An O atom (neighbours Zn at 1.94 Å (which has 4 O), Zn at 1.95 Å (4 O), In at 2.08 Å (5 O)) in amorphous In-Zn mixed oxide with a molar In-to-Zn ratio of 2:1 (pristine, quenched model 7, 1 eV broadening, energies calibrated against the measured ZnO peak) was studied in LAK with a full core hole on r2SCAN geometries (remark: such values missed their lab check; a learned potential made the glass), where its O K-edge XANES onset energy at σ = 0.25 Mb equals 531.23 eV, its centre of gravity of the oxygen K-edge X-ray absorption spectrum over 528–548 eV equals 538.41 eV, its location of the 1st of 4 maxima in the O K-edge absorption cross-section equals 533.4 eV, its position of the 2nd of 4 oxygen K-edge absorption peaks equals 536.2 eV, its O K-edge absorption peak energy (3rd of 4 peaks) equals 538.4 eV and its 4th peak energy in O K-XANES (of 4 peaks) equals 547.1 eV.
An O atom (neighbours Ga at 1.83 Å (which has 4 O), In at 2.07 Å (5 O), In at 2.18 Å (6 O)) in a-In–Ga–Zn–O with cation ratio In:Ga:Zn = 5:1:3 (pristine, quenched model 5, 1 eV broadening, energies calibrated against the measured ZnO peak) was studied in LAK with a full core hole on r2SCAN geometries (remark: such values missed their lab check; a learned potential made the glass), where its O K-edge XANES onset energy at σ = 0.25 Mb equals 532.21 eV, its centre of gravity of the oxygen K-edge X-ray absorption spectrum over 528–548 eV equals 538.06 eV, its location of the 1st of 2 maxima in the O K-edge absorption cross-section equals 534.4 eV and its position of the 2nd of 2 oxygen K-edge absorption peaks equals 537.0 eV.
An O atom (neighbours In at 2.08 Å (which has 5 O), In at 2.13 Å (6 O), In at 2.27 Å (6 O), In at 2.47 Å (7 O)) in amorphous In-Ga mixed oxide with a molar In-to-Ga ratio of 2:1 (pristine, quenched model 8, 1 eV broadening, energies calibrated against the measured ZnO peak) was studied in r2SCAN with a full core hole (remark: such values missed their lab check; a learned potential made the glass), where its O K-edge XANES onset energy at σ = 0.25 Mb equals 531.46 eV, its centre of gravity of the oxygen K-edge X-ray absorption spectrum over 528–548 eV equals 538.23 eV, its location of the 1st of 3 maxima in the O K-edge absorption cross-section equals 533.3 eV, its position of the 2nd of 3 oxygen K-edge absorption peaks equals 536.8 eV and its O K-edge absorption peak energy (3rd of 3 peaks) equals 547.3 eV.
An O atom (neighbours Ga at 1.84 Å (which has 4 O), In at 2.08 Å (5 O), In at 2.27 Å (5 O)) in amorphous In-Ga mixed oxide with a molar In-to-Ga ratio of 1:2 (pristine, quenched model 7, 1 eV broadening, energies calibrated against the measured ZnO peak) was studied in r2SCAN with half a core hole (remark: such values missed their lab check; a learned potential made the glass), where its O K-edge XANES onset energy at σ = 0.25 Mb equals 531.28 eV, its centre of gravity of the oxygen K-edge X-ray absorption spectrum over 528–548 eV equals 538.70 eV, its location of the 1st of 4 maxima in the O K-edge absorption cross-section equals 533.0 eV, its position of the 2nd of 4 oxygen K-edge absorption peaks equals 535.7 eV, its O K-edge absorption peak energy (3rd of 4 peaks) equals 538.1 eV and its 4th peak energy in O K-XANES (of 4 peaks) equals 542.2 eV.
An O atom (neighbours Zn at 1.96 Å (which has 4 O), In at 2.10 Å (6 O), Zn at 2.14 Å (4 O), In at 2.20 Å (6 O)) in a-InGaZnO4 (cooling rate 270 K/ps) (pristine, quenched model 6, 1 eV broadening, energies calibrated against the measured ZnO peak) was studied in LAK with a full core hole on r2SCAN geometries (remark: such values missed their lab check; a learned potential made the glass), where its O K-edge XANES onset energy at σ = 0.25 Mb equals 531.91 eV, its centre of gravity of the oxygen K-edge X-ray absorption spectrum over 528–548 eV equals 538.22 eV, its location of the 1st of 2 maxima in the O K-edge absorption cross-section equals 534.0 eV and its position of the 2nd of 2 oxygen K-edge absorption peaks equals 537.7 eV.
Within r2SCAN with a full core hole, an O atom (of a hydroxyl; neighbours Zn at 2.03 Å (which has 4 O), Zn at 2.12 Å (4 O), Zn at 2.13 Å (4 O); H at 0.972 Å; 0.97 Å from the defect) at interstitial H (charge +1; as a hydroxyl; nearest metals Zn at 2.5 Å, Zn at 2.5 Å, Zn at 2.5 Å, Zn at 2.9 Å and Ga at 2.9 Å) in amorphous Ga-Zn mixed oxide with a molar Ga-to-Zn ratio of 1:2 (broadened by 1 eV, energy scale aligned to the experimental peak of ZnO) (remark: such values missed their lab check; a learned potential made the glass) is found to have an O K-edge XANES onset energy at σ = 0.25 Mb of 533.65 eV, a centre of gravity of the oxygen K-edge X-ray absorption spectrum over 528–548 eV of 539.15 eV, a location of the 1st of 3 maxima in the O K-edge absorption cross-section of 535.8 eV, a position of the 2nd of 3 oxygen K-edge absorption peaks of 538.6 eV and an O K-edge absorption peak energy (3rd of 3 peaks) of 544.2 eV.
An O atom (neighbours Zn at 1.85 Å (which has 3 O), Zn at 2.03 Å (4 O), Zn at 2.07 Å (4 O), In at 2.18 Å (5 O)) in a-In–Ga–Zn–O with cation ratio In:Ga:Zn = 1:3:6 (pristine, quenched model 8, 1 eV broadening, energies calibrated against the measured ZnO peak) was studied in LAK with a full core hole on r2SCAN geometries (remark: such values missed their lab check; a learned potential made the glass), where its O K-edge XANES onset energy at σ = 0.25 Mb equals 531.66 eV, its centre of gravity of the oxygen K-edge X-ray absorption spectrum over 528–548 eV equals 538.58 eV, its location of the 1st of 4 maxima in the O K-edge absorption cross-section equals 533.4 eV, its position of the 2nd of 4 oxygen K-edge absorption peaks equals 537.0 eV, its O K-edge absorption peak energy (3rd of 4 peaks) equals 538.9 eV and its 4th peak energy in O K-XANES (of 4 peaks) equals 545.5 eV.
An O atom (neighbours Ga at 1.84 Å (which has 4 O), Ga at 1.90 Å (5 O), Ga at 2.01 Å (5 O)) in non-crystalline Ga2O3 (pristine, quenched model 7, 1 eV broadening, energies calibrated against the measured ZnO peak) was studied in LAK with a full core hole on r2SCAN geometries (remark: such values missed their lab check; a learned potential made the glass), where its O K-edge XANES onset energy at σ = 0.25 Mb equals 532.17 eV, its centre of gravity of the oxygen K-edge X-ray absorption spectrum over 528–548 eV equals 539.11 eV, its location of the 1st of 4 maxima in the O K-edge absorption cross-section equals 533.6 eV, its position of the 2nd of 4 oxygen K-edge absorption peaks equals 537.0 eV, its O K-edge absorption peak energy (3rd of 4 peaks) equals 539.2 eV and its 4th peak energy in O K-XANES (of 4 peaks) equals 544.8 eV.
An O atom (neighbours Ga at 1.88 Å (which has 4 O), In at 2.09 Å (6 O), In at 2.28 Å (5 O)) in amorphous In-Ga-Zn oxide (In:Ga:Zn = 3:2:1) (defect-free, quenched sample 5, 1 eV broadening, energy scale calibrated to ZnO's measured peak) was studied in r2SCAN with a full core hole (remark: such values missed their lab check; a learned potential made the glass), where its O K-edge XANES onset energy at σ = 0.25 Mb equals 531.62 eV, its centre of gravity of the oxygen K-edge X-ray absorption spectrum over 528–548 eV equals 538.06 eV, its location of the 1st of 2 maxima in the O K-edge absorption cross-section equals 533.5 eV and its position of the 2nd of 2 oxygen K-edge absorption peaks equals 536.8 eV.
An O atom (neighbours Ga at 1.90 Å (which has 6 O), Ga at 1.93 Å (5 O), In at 2.10 Å (6 O)) in a-In–Ga–Zn–O with cation ratio In:Ga:Zn = 2:3:1 (pristine, quenched model 2, 1 eV broadening, energies calibrated against the measured ZnO peak) was studied in LAK with a full core hole on r2SCAN geometries (remark: such values missed their lab check; a learned potential made the glass), where its O K-edge XANES onset energy at σ = 0.25 Mb equals 531.53 eV, its centre of gravity of the oxygen K-edge X-ray absorption spectrum over 528–548 eV equals 538.89 eV, its location of the 1st of 3 maxima in the O K-edge absorption cross-section equals 534.8 eV, its position of the 2nd of 3 oxygen K-edge absorption peaks equals 540.3 eV and its O K-edge absorption peak energy (3rd of 3 peaks) equals 542.1 eV.
Within r2SCAN with a full core hole, an O atom (neighbours Ga at 1.83 Å (which has 4 O), Ga at 1.87 Å (4 O), Ga at 1.99 Å (5 O)) in amorphous Ga-Zn mixed oxide with a molar Ga-to-Zn ratio of 5:1 (pristine, quenched model 4, 1 eV broadening, energies calibrated against the measured ZnO peak) (remark: such values missed their lab check; a learned potential made the glass) is found to have an O K-edge XANES onset energy at σ = 0.25 Mb of 532.62 eV, a centre of gravity of the oxygen K-edge X-ray absorption spectrum over 528–548 eV of 538.93 eV, a location of the 1st of 4 maxima in the O K-edge absorption cross-section of 534.4 eV, a position of the 2nd of 4 oxygen K-edge absorption peaks of 536.1 eV, an O K-edge absorption peak energy (3rd of 4 peaks) of 540.4 eV and a 4th peak energy in O K-XANES (of 4 peaks) of 544.3 eV.
Within r2SCAN with half a core hole, the mean spectrum of 8 random O atoms in a-In–Ga–Zn–O with cation ratio In:Ga:Zn = 1:4:1 (pristine, quenched model 7, 1 eV broadening, energies calibrated against the measured ZnO peak) (remark: such values missed their lab check; a learned potential made the glass) is found to have an O K-edge XANES onset energy at σ = 0.25 Mb of 532.26 eV, a centre of gravity of the oxygen K-edge X-ray absorption spectrum over 528–548 eV of 539.11 eV, a location of the 1st of 2 maxima in the O K-edge absorption cross-section of 535.3 eV and a position of the 2nd of 2 oxygen K-edge absorption peaks of 538.1 eV.
An O atom (neighbours Ga at 1.88 Å (which has 4 O), Ga at 1.90 Å (4 O), Ga at 1.94 Å (4 O)) in amorphous Ga-Zn mixed oxide with a molar Ga-to-Zn ratio of 2:1 (pristine, quenched model 6, 1 eV broadening, energies calibrated against the measured ZnO peak) was studied in LAK with a full core hole on r2SCAN geometries (remark: such values missed their lab check; a learned potential made the glass), where its O K-edge XANES onset energy at σ = 0.25 Mb equals 533.16 eV, its centre of gravity of the oxygen K-edge X-ray absorption spectrum over 528–548 eV equals 538.41 eV and its O K-edge XAS peak position (only peak) equals 535.2 eV.
An O atom (neighbours Ga at 1.81 Å (which has 4 O), In at 2.09 Å (6 O), In at 2.13 Å (5 O)) in amorphous In-Ga mixed oxide with a molar In-to-Ga ratio of 3:1 (pristine, quenched model 6, 1 eV broadening, energies calibrated against the measured ZnO peak) was studied in r2SCAN with half a core hole (remark: such values missed their lab check; a learned potential made the glass), where its O K-edge XANES onset energy at σ = 0.25 Mb equals 532.26 eV, its centre of gravity of the oxygen K-edge X-ray absorption spectrum over 528–548 eV equals 539.09 eV, its location of the 1st of 5 maxima in the O K-edge absorption cross-section equals 534.1 eV, its position of the 2nd of 5 oxygen K-edge absorption peaks equals 536.8 eV, its O K-edge absorption peak energy (3rd of 5 peaks) equals 539.6 eV and its 4th peak energy in O K-XANES (of 5 peaks) equals 542.2 eV.
An O atom (neighbours Zn at 2.01 Å (which has 4 O), Zn at 2.03 Å (4 O), In at 2.21 Å (6 O), In at 2.23 Å (5 O)) in amorphous In-Zn oxide (In:Zn = 1:2) (defect-free, quenched sample 2, 1 eV broadening, energy scale calibrated to ZnO's measured peak) was studied in r2SCAN with half a core hole (remark: such values missed their lab check; a learned potential made the glass), where its O K-edge XANES onset energy at σ = 0.25 Mb equals 531.15 eV, its centre of gravity of the oxygen K-edge X-ray absorption spectrum over 528–548 eV equals 538.59 eV, its location of the 1st of 4 maxima in the O K-edge absorption cross-section equals 533.1 eV, its position of the 2nd of 4 oxygen K-edge absorption peaks equals 537.9 eV, its O K-edge absorption peak energy (3rd of 4 peaks) equals 543.7 eV and its 4th peak energy in O K-XANES (of 4 peaks) equals 547.2 eV.
Within r2SCAN with half a core hole, an O atom (neighbours Zn at 1.93 Å (which has 3 O), In at 2.19 Å (6 O), In at 2.20 Å (6 O), In at 2.32 Å (5 O); 2.56 Å from the defect) at an O vacancy (charge +2; the missing O was bonded to 2 In and 2 Zn; nearest metals Zn at 2.4 Å, In at 2.5 Å, Zn at 2.7 Å, In at 2.8 Å and Zn at 2.9 Å) in amorphous In-Zn mixed oxide with a molar In-to-Zn ratio of 1:1 (broadened by 1 eV, energy scale aligned to the experimental peak of ZnO) (remark: such values missed their lab check; a learned potential made the glass) is found to have an O K-edge XANES onset energy at σ = 0.25 Mb of 531.19 eV, a centre of gravity of the oxygen K-edge X-ray absorption spectrum over 528–548 eV of 538.51 eV, a location of the 1st of 3 maxima in the O K-edge absorption cross-section of 533.0 eV, a position of the 2nd of 3 oxygen K-edge absorption peaks of 536.5 eV and an O K-edge absorption peak energy (3rd of 3 peaks) of 539.4 eV.
An O atom (neighbours In at 2.15 Å (which has 5 O), In at 2.23 Å (5 O), In at 2.29 Å (6 O), In at 2.33 Å (5 O)) in a-In–Ga–Zn–O with cation ratio In:Ga:Zn = 10:1:1 (pristine, quenched model 6, 1 eV broadening, energies calibrated against the measured ZnO peak) was studied in r2SCAN with half a core hole (remark: such values missed their lab check; a learned potential made the glass), where its O K-edge XANES onset energy at σ = 0.25 Mb equals 531.02 eV, its centre of gravity of the oxygen K-edge X-ray absorption spectrum over 528–548 eV equals 537.96 eV, its location of the 1st of 2 maxima in the O K-edge absorption cross-section equals 532.7 eV and its position of the 2nd of 2 oxygen K-edge absorption peaks equals 537.6 eV.
An O atom (neighbours Ga at 1.83 Å (which has 4 O), Zn at 1.98 Å (5 O), In at 2.14 Å (6 O), Zn at 2.35 Å (5 O)) in a-In–Ga–Zn–O with cation ratio In:Ga:Zn = 5:1:6 (pristine, quenched model 5, 1 eV broadening, energies calibrated against the measured ZnO peak) was studied in LAK with a full core hole on r2SCAN geometries (remark: such values missed their lab check; a learned potential made the glass), where its O K-edge XANES onset energy at σ = 0.25 Mb equals 532.14 eV, its centre of gravity of the oxygen K-edge X-ray absorption spectrum over 528–548 eV equals 538.46 eV, its location of the 1st of 2 maxima in the O K-edge absorption cross-section equals 535.2 eV and its position of the 2nd of 2 oxygen K-edge absorption peaks equals 537.8 eV.
Within LAK with a full core hole on r2SCAN geometries, an O atom (neighbours Ga at 1.92 Å (which has 4 O), Ga at 1.93 Å (4 O), Zn at 2.08 Å (4 O), Ga at 2.18 Å (5 O)) in amorphous Ga-Zn mixed oxide with a molar Ga-to-Zn ratio of 1:1 (pristine, quenched model 3, 1 eV broadening, energies calibrated against the measured ZnO peak) (remark: such values missed their lab check; a learned potential made the glass) is found to have an O K-edge XANES onset energy at σ = 0.25 Mb of 533.19 eV, a centre of gravity of the oxygen K-edge X-ray absorption spectrum over 528–548 eV of 538.20 eV, a location of the 1st of 2 maxima in the O K-edge absorption cross-section of 535.0 eV and a position of the 2nd of 2 oxygen K-edge absorption peaks of 537.2 eV.
Within r2SCAN with a full core hole, an O atom (neighbours Zn at 1.89 Å (which has 4 O), In at 2.13 Å (6 O), In at 2.19 Å (6 O), In at 2.23 Å (5 O)) in amorphous In-Zn mixed oxide with a molar In-to-Zn ratio of 5:1 (pristine, quenched model 5, 1 eV broadening, energies calibrated against the measured ZnO peak) (remark: such values missed their lab check; a learned potential made the glass) is found to have an O K-edge XANES onset energy at σ = 0.25 Mb of 531.84 eV, a centre of gravity of the oxygen K-edge X-ray absorption spectrum over 528–548 eV of 538.67 eV, a location of the 1st of 2 maxima in the O K-edge absorption cross-section of 534.3 eV and a position of the 2nd of 2 oxygen K-edge absorption peaks of 539.1 eV.
An O atom (neighbours Ga at 1.88 Å (which has 5 O), Ga at 2.00 Å (5 O), In at 2.17 Å (6 O)) in amorphous In-Ga-Zn oxide (In:Ga:Zn = 3:1:1) (defect-free, quenched sample 5, 1 eV broadening, energy scale calibrated to ZnO's measured peak) was studied in LAK with a full core hole on r2SCAN geometries (remark: such values missed their lab check; a learned potential made the glass), where its O K-edge XANES onset energy at σ = 0.25 Mb equals 531.90 eV, its centre of gravity of the oxygen K-edge X-ray absorption spectrum over 528–548 eV equals 538.12 eV, its location of the 1st of 2 maxima in the O K-edge absorption cross-section equals 534.1 eV and its position of the 2nd of 2 oxygen K-edge absorption peaks equals 538.2 eV.
Within r2SCAN with a full core hole, an O atom (neighbours Zn at 1.96 Å (which has 4 O), Zn at 1.97 Å (4 O), Zn at 2.02 Å (5 O), In at 2.14 Å (6 O)) in amorphous In-Zn mixed oxide with a molar In-to-Zn ratio of 1:5 (pristine, quenched model 5, 1 eV broadening, energies calibrated against the measured ZnO peak) (remark: such values missed their lab check; a learned potential made the glass) is found to have an O K-edge XANES onset energy at σ = 0.25 Mb of 532.16 eV, a centre of gravity of the oxygen K-edge X-ray absorption spectrum over 528–548 eV of 538.64 eV, a location of the 1st of 3 maxima in the O K-edge absorption cross-section of 534.9 eV, a position of the 2nd of 3 oxygen K-edge absorption peaks of 537.4 eV and an O K-edge absorption peak energy (3rd of 3 peaks) of 546.5 eV.
Within LAK with a full core hole on r2SCAN geometries, an O atom (neighbours Ga at 1.86 Å (which has 4 O), Ga at 1.92 Å (5 O), In at 2.13 Å (5 O)) in a-In–Ga–Zn–O with cation ratio In:Ga:Zn = 1:3:2 (pristine, quenched model 7, 1 eV broadening, energies calibrated against the measured ZnO peak) (remark: such values missed their lab check; a learned potential made the glass) is found to have an O K-edge XANES onset energy at σ = 0.25 Mb of 532.39 eV, a centre of gravity of the oxygen K-edge X-ray absorption spectrum over 528–548 eV of 538.46 eV and an O K-edge XAS peak position (only peak) of 536.9 eV.
Within r2SCAN with a full core hole, the O atom (of those within 4 Å) whose 1s level changes most at an O vacancy (charge 0) in amorphous In-Ga-Zn oxide (In:Ga:Zn = 2:1:3) (remark: such values missed their lab check; a learned potential made the glass; some sites may ionize in a larger cell; some sites include a lasting rearrangement of the glass) is found to have an onset energy E_onset of the O K absorption edge at 0.25 Mb (average of the 5 sites with a first coordination shell of 1 In, 1 Ga and 2 Zn, 1 eV broadening, calibrated against the measured ZnO peak) of 531.98 eV, an O K-edge XAS centroid (528–548 eV, 1 eV broadening, calibrated to the measured ZnO peak, averaged over 27 sites) of 538.46 eV, a centroid energy Ec of the O K-edge X-ray absorption spectrum (integration window 528–548 eV, 1 eV broadening, measured ZnO peak as energy calibrant, smallest value for 27 sites) of 538.15 eV, a centre of gravity of the oxygen K-edge X-ray absorption from 528 to 548 eV, with 1 eV broadening and the energy scale set by the measured ZnO peak, largest of 27 site values of 539.09 eV, a site-to-site variation (1σ) in the O K-edge XAS centroid energy across 27 sites of 0.21 eV and an E_centroid (O K-edge XAS, 528–548 eV, 1 eV broadening, calibrated to expt. ZnO peak, avg. of the 3 sites bonded to 2 In + 1 Ga) of 538.35 eV.
An O atom (neighbours Ga at 1.82 Å (which has 4 O), Ga at 1.85 Å (4 O), In at 2.30 Å (4 O); 3.62 Å from the defect) at an O vacancy (charge 0; the missing O was bonded to 1 In and 3 Ga; nearest metals Ga at 1.4 Å, In at 2.0 Å, Ga at 2.3 Å, Ga at 2.6 Å and Ga at 3.5 Å) in a-In–Ga–Zn–O with cation ratio In:Ga:Zn = 1:2:1 (broadened by 1 eV, energy scale aligned to the experimental peak of ZnO) was studied in LAK with a full core hole on r2SCAN geometries (remark: such values missed their lab check; a learned potential made the glass), where its O K-edge XANES onset energy at σ = 0.25 Mb equals 531.79 eV, its centre of gravity of the oxygen K-edge X-ray absorption spectrum over 528–548 eV equals 538.58 eV, its location of the 1st of 3 maxima in the O K-edge absorption cross-section equals 533.2 eV, its position of the 2nd of 3 oxygen K-edge absorption peaks equals 536.3 eV and its O K-edge absorption peak energy (3rd of 3 peaks) equals 539.3 eV.
Within LAK with a full core hole on r2SCAN geometries, an O atom (neighbours In at 2.23 Å (which has 6 O), In at 2.23 Å (6 O), In at 2.23 Å (6 O)) in amorphous In-Ga-Zn oxide (In:Ga:Zn = 4:1:1) (defect-free, quenched sample 7, 1 eV broadening, energy scale calibrated to ZnO's measured peak) (remark: such values missed their lab check; a learned potential made the glass) is found to have an O K-edge XANES onset energy at σ = 0.25 Mb of 530.85 eV, a centre of gravity of the oxygen K-edge X-ray absorption spectrum over 528–548 eV of 537.65 eV, a location of the 1st of 3 maxima in the O K-edge absorption cross-section of 532.8 eV, a position of the 2nd of 3 oxygen K-edge absorption peaks of 535.4 eV and an O K-edge absorption peak energy (3rd of 3 peaks) of 539.5 eV.
Within r2SCAN with a full core hole, an O atom (neighbours Ga at 1.84 Å (which has 4 O), Ga at 1.90 Å (5 O), In at 2.15 Å (5 O)) in amorphous In-Ga mixed oxide with a molar In-to-Ga ratio of 1:5 (pristine, quenched model 8, 1 eV broadening, energies calibrated against the measured ZnO peak) (remark: such values missed their lab check; a learned potential made the glass) is found to have an O K-edge XANES onset energy at σ = 0.25 Mb of 532.11 eV, a centre of gravity of the oxygen K-edge X-ray absorption spectrum over 528–548 eV of 539.11 eV, a location of the 1st of 4 maxima in the O K-edge absorption cross-section of 534.2 eV, a position of the 2nd of 4 oxygen K-edge absorption peaks of 537.0 eV, an O K-edge absorption peak energy (3rd of 4 peaks) of 540.9 eV and a 4th peak energy in O K-XANES (of 4 peaks) of 544.5 eV.
An O atom (of a hydroxyl; neighbours Zn at 2.08 Å (which has 4 O), Zn at 2.11 Å (4 O), In at 2.13 Å (5 O); H at 0.988 Å; 0.99 Å from the defect) at interstitial H (charge +1; as a hydroxyl; nearest metals Zn at 2.4 Å, Zn at 2.6 Å, Ga at 2.6 Å, In at 2.8 Å and Ga at 2.8 Å) in a-In–Ga–Zn–O with cation ratio In:Ga:Zn = 1:1:2 (broadened by 1 eV, energy scale aligned to the experimental peak of ZnO) was studied in LAK with a full core hole on r2SCAN geometries (remark: such values missed their lab check; a learned potential made the glass), where its O K-edge XANES onset energy at σ = 0.25 Mb equals 533.37 eV, its centre of gravity of the oxygen K-edge X-ray absorption spectrum over 528–548 eV equals 539.50 eV and its O K-edge XAS peak position (only peak) equals 539.0 eV.
Within LAK with a full core hole on r2SCAN geometries, an O atom (neighbours Zn at 1.92 Å (which has 4 O), Ga at 1.92 Å (5 O), In at 2.05 Å (6 O)) in a-In–Ga–Zn–O with cation ratio In:Ga:Zn = 3:1:2 (pristine, quenched model 5, 1 eV broadening, energies calibrated against the measured ZnO peak) (remark: such values missed their lab check; a learned potential made the glass) is found to have an O K-edge XANES onset energy at σ = 0.25 Mb of 531.53 eV, a centre of gravity of the oxygen K-edge X-ray absorption spectrum over 528–548 eV of 538.52 eV, a location of the 1st of 2 maxima in the O K-edge absorption cross-section of 533.4 eV and a position of the 2nd of 2 oxygen K-edge absorption peaks of 538.8 eV.
Within r2SCAN with a full core hole, an O atom (neighbours In at 2.04 Å (which has 5 O), In at 2.09 Å (5 O), Zn at 2.31 Å (6 O), In at 2.37 Å (6 O)) in a-In–Ga–Zn–O with cation ratio In:Ga:Zn = 2:2:1 (pristine, quenched model 6, 1 eV broadening, energies calibrated against the measured ZnO peak) (remark: such values missed their lab check; a learned potential made the glass) is found to have an O K-edge XANES onset energy at σ = 0.25 Mb of 531.06 eV, a centre of gravity of the oxygen K-edge X-ray absorption spectrum over 528–548 eV of 538.32 eV, a location of the 1st of 4 maxima in the O K-edge absorption cross-section of 532.1 eV, a position of the 2nd of 4 oxygen K-edge absorption peaks of 533.8 eV, an O K-edge absorption peak energy (3rd of 4 peaks) of 538.1 eV and a 4th peak energy in O K-XANES (of 4 peaks) of 543.2 eV.